1. single Co atom adsorbed on the Ru(0001) surface at a biaxial tensile strain of 1.5%: transition-state theory on r2SCAN+rVV10 (remark: not checked against measurements) single-path hopping rate in the most favourable direction at 25 °C 3.3e+08 s⁻¹, single-path hopping rate in the most favourable direction at 100 °C 2.1e+09 s⁻¹, single-path hopping rate in the most favourable direction at 250 °C 1.7e+10 s⁻¹, single-path hopping rate in the most favourable direction at 400 °C 5.4e+10 s⁻¹
2. monoclinic gallium sesquioxide, interstitial silver (Agᵢ), most stable configuration on the diffusion path: DFT-r2SCAN (remark: not checked against measurements) lowest of the three principal elastic dipole components, charge +1, Fermi level pinned to the VBM (positive = lattice dilation) 13.4 eV, elastic dipole P_mid (intermediate eigenvalue, positive for outward expansion of the crystal), charge +1, EF = VBM 17.3 eV, most positive principal value of the elastic dipole tensor for charge state +1, Fermi level pinned at the VBM (positive for an expansive defect) 25.1 eV
3. NiAl (nickel monoaluminide) (space group Pm-3m), vacancy-mediated silver diffusion, substitutional on the Al site, paired with an Al vacancy, chemical potentials limited by the elemental phases or spontaneous vacancy formation, competing compounds neglected: RPBE on r2SCAN geometries (remark: the same calculation in r2SCAN missed its lab check; diffusion in real samples may be far faster) Ea for diffusion, equilibrium cv, Ni-rich 2.52 eV, Ea for diffusion, equilibrium cv, Al-rich 3.56 eV
4. surface reaction CH₃NH₂_ads → CH₂NH₂_ads + H_ads on TiN(100), N/Ti termination: optB88-vdW//rev-vdW-DF2 (remark: the same calculation in rev-vdW-DF2 missed its lab check) ETS − EIS, with the adsorbed reactant as initial state 1.63 eV, apparent activation barrier, referenced to the gas-phase reactant 0.55 eV
5. clean (-111) facet of m-HfO₂, reaction Hf* + TiF4(g) → [1 Ti in Hf's place]* + HfF4(g) at a top Hf atom (originally bonded to 6 O), periodic surface cell, 1.31 nm² in area: ωB97M-V//r2SCAN+rVV10 (remark: not checked against measurements) conversion energy ΔE_conv 0.96 eV
6. previously adsorbate-free (110) face of InP loaded with 2.0 HF per square nanometer, periodic surface cell, 1.47 nm² in area: r2SCAN+rVV10 (remark: a rebuilt layer, which a real surface needn't reach; from a provisional projection) average In-P back-bond ICOHP before surface modification (bonds that stay intact, surface In that receives 1 added F) -4.76 eV, final-state average ICOHP of the unbroken back bonds to P of surface In atoms having 1 added F neighbors -4.53 eV
7. potassium–selenium neutral-atom pair in isolation, lowest-energy electronic state found: scalar-relativistic r2SCAN energy spacing of the two most stable electronic configurations identified at an interatomic distance of 0.7 Å 0.85 eV, energy spacing of the two most stable electronic configurations identified at an interatomic distance of 0.8 Å 0.59 eV, energy spacing of the two most stable electronic configurations identified at an interatomic distance of 1 Å 0.59 eV, energy spacing of the two most stable electronic configurations identified at an interatomic distance of 1.1 Å 0.34 eV, energy spacing of the two most stable electronic configurations identified at an interatomic distance of 1.2 Å 0.96 eV, energy spacing of the two most stable electronic configurations identified at an interatomic distance of 2.2 Å 0.83 eV
8. HfCp2Cl2 adsorbed on Si(100)-(2×1), with one Cl on each dimer atom, coverage 0.85 per nm², intact: r2SCAN+rVV10 E_def,surf 0.01 eV, ΔE_def of the adsorbate 0.00 eV, interaction term of the adsorption energy, with adsorbate and surface in their deformed geometries -0.53 eV, nonlocal dispersion contribution to the adsorption energy -0.39 eV
9. amorphous In-Ga oxide (In:Ga = 3:1), 54 In atoms, defect-free, quenched sample 2: r2SCAN with semicore states (remark: such values missed their lab check, which had only other elements; a learned potential made the glass) overall mean magnitude of the ¹¹⁵In NMR quadrupolar coupling C_Q 236 MHz, site-averaged magnitude of the ¹¹⁵In NMR quadrupolar coupling C_Q (20 sites with 5 O in the first coordination shell) 256 MHz, site-averaged magnitude of the ¹¹⁵In NMR quadrupolar coupling C_Q (31 sites with 6 O in the first coordination shell) 214 MHz
10. Si dangling bond back-bonded to two O atoms and one Si atom near the SiO₂/Si₀.₇₅Ge₀.₂₅(110) interface (Si₀.₇₅Ge₀.₂₅ strained to Si), 1.4 Å into the amorphous SiO2 from interface 1, total charge 0, reaction: Si-H + H2O → Si-OH + H2: HISS (remark: one path at one site in one model; the products have a lower arrangement; not checked against measurements) reverse barrier 1.97 eV, ΔE = E_final − E_initial -0.10 eV
11. elementary reaction chain-C6* → CCCC* + C2* on CoSi(100) (Co/Si termination), chain-C6: a chain of bare carbon atoms: r2SCAN+rVV10//rev-vdW-DF2 (remark: the same calculation in rev-vdW-DF2 missed its lab check; the barrier may be far too high, as the path may not begin at the reactant's lowest pose; the slab's lower magnetic state isn't used) ETS − EIS, with the adsorbed reactant as initial state 0.86 eV
12. β-trisilicon tetranitride (space group P6₃/m), interstitial manganese (Mnᵢ): r2SCAN with HSE06 band edges (remark: a lower state may be missing; less sure for a partly filled d or f shell; a charge may not be stable; an unsure finite-size correction; the carriers may be the host's own; the host's gap may be too narrow) ε(4−/3−) − Ev 5.57 eV, Ec − ε(4−/3−) 0.20 eV
13. rock-salt Al₀.₇₅Sc₀.₂₅N with 12.5% Si substitution and 4.17% compensating cation vacancies (both per cation site), fully relaxed, single Al₂₈Sc₁₂Si₆N₄₈ SQS: DFT (LDA) (remark: the same calculation in HSE06 missed its lab check) computed bandgap (counting any defect levels) 1.42 eV
14. GaAs (gallium monoarsenide) (space group F-43m), Cr substituting for Ga at the As core of a 90° Shockley partial, Burgers vector 1/6⟨112⟩, line along ⟨110⟩, glide plane (111), core structure: glide set, with the double-period reconstruction, one defect per 16.0 Å of line: HSE06 on r2SCAN geometries (remark: not checked against measurements; includes the potential of a charged line, which depends on the cell) ε(-1/-2) − E_VBM,bulk at the core 1.01 eV, ε(-2/-3) − E_VBM,bulk at the core 1.07 eV
15. S substituting for Al at the metastable form of the coincidence interface of IrAl(110) with O-terminated α-quartz SiO2(0001), substituting on the most compressed Al site, one solute atom per 1.27 nm², matched at 10:6 surface cells, rotated by 0°, SiO2 strained by 1.4% and -0.6%: DFT-r2SCAN (remark: not checked against measurements; an idealized interface, with no sites tried inside the SiO2; the partner has distorted; the clean interface may be only metastable; the host has moments that may be an artifact; the solute relaxes over 1 Å off that site) energy change on moving the solute from a substitutional site in bulk IrAl to the segregation site -1.08 eV
16. N on O's site in amorphous In-Zn oxide (In:Zn = 2:1), at an O site originally bonded to In at 2.09 Å, In at 2.09 Å, In at 2.12 Å, Fermi level at the conduction band minimum, against ½N2 and ½O2: DFT-r2SCAN (remark: a learned potential made the glass; not checked against measurements, and a related check on crystals missed; one site in one model; includes a lasting rearrangement of the glass) E^f (q = -1) 4.75 eV
17. hafnium–tantalum neutral-atom pair in isolation, positive sign corresponds to δ+ on Ta, lowest electronic state obtained: scalar-relativistic r2SCAN dipole moment function μ(R) at R = 1.5 Å -0.37 D, dipole moment function μ(R) at R = 1.6 Å -0.56 D, dipole moment function μ(R) at R = 1.8 Å -0.80 D, dipole moment function μ(R) at R = 2 Å -0.65 D, dipole moment function μ(R) at R = 2.2 Å -0.44 D
18. P42/nmc tetragonal HfO₂, Al on 6.25% of cation sites, compensating O vacancies on 1.56% of O sites, -3% biaxial strain relative to the polar phase's (001) plane, lowest-energy orientation for this phase, one Hf₃₀Al₂O₆₃ SQS cell: r2SCAN+rVV10 (remark: the tetragonal cell is distorted, and is tetragonal only on average) Born effective charge Z* of Al (average) 3.08 e, Born effective charge Z* of Hf (average) 5.17 e, Born effective charge Z* of O (average) -2.56 e
19. aqueous-phase Si–N bond cleavage by H2O in the silicon nitride model cluster Si(NHSiH₃)F₂-NHSiH₃, +3 explicit H2O, pure H2O, associative: ωB97M-V/SMD//B3LYP-D4 (remark: this method missed its lab check; ωB97M-V's Si-N barriers are far below those from measured etch rates) Gibbs free energy barrier at 25 °C (largest rise from the reactants or any preceding minimum) 33.3 kJ/mol, base-10 logarithm of the per-bond Eyring rate (s⁻¹) in neat water at 25 °C 7.0
20. InGaZnO4 (space group P2/m), Mn on Ga's site, Ga and Zn ordered in rows, charge 0, spin 2, about Cs symmetry, nucleus: Ga with 5 O at 1.87 to 2.18 Å, 3.33 Å from the atom with the most spin, mean of 2 alike: DFT-HSE06 (remark: the isotropic part lacks core polarization) isotropic hf interaction constant a of ⁶⁹Ga 11.4 MHz, b(⁶⁹Ga) (axial hf term, A∥ = a + 2b) 0.69 MHz
21. Mo(110) with adsorbed SiH₃ and no other surface species or termination layer, coverage 0.89 per nm², reacted: split into SiH (on Mo) and 2 × H (on Mo), 2 Si-H bonds opened: RPBE (remark: the same calculation in r2SCAN+rVV10 missed its lab check; other products may be lower) adsorption energy of the reacted state relative to the gas-phase molecule (negative if exothermic) -3.96 eV
22. wurtzite AlN (space group P63mc), Hf on Al's site next to a vacancy of Al, in its lowest form at each charge: DD-r2SCAN (remark: not checked against measurements) defect relaxation volume in charge state -1 at EF = E_VBM 9.6 Å3, relaxation volume of the defect with charge -1, electron chemical potential at the CBM 2.6 Å3, sensitivity of the defect formation energy to biaxial tensile strain in the (001) plane, charge state -1, electron chemical potential at the VBM -502 meV/%, dE_f/dε for uniaxial stress ∥ [100] (ε > 0 in tension, q = -1, EF = E_VBM, min. over orientations) -185 meV/%, max ∂E_form/∂ε for [100] uniaxial stress, tension positive, maximum taken over orientations, charge state q = -1, εF = VBM -168 meV/%
23. Al₂O₃ (aluminum(III) oxide), O PKA, corundum, PKA CN = 4 (Al), N = 190 atoms, T = 0 K, impulse ~3° off [-1010] and 48° off a PKA→ligand vector, impact parameter b = 0.1 Å for the O atom 2.5 Å ahead, one MD run with E_PKA = 22.6 eV: RPBE on r2SCAN geometries (remark: not checked against measurements) stored defect energy after relaxation 11.00 eV
24. Zr(NEtMe)4 adsorbed on α-cristobalite SiO2(101) with 2.4 OSiMe3 and 2.4 OH per nm², molecular adsorption, coverage 0.61 nm⁻²: r2SCAN+rVV10 (remark: one of several forms of this termination) closest nonbonded contact between adsorbate Zr and surface H 3.52 Å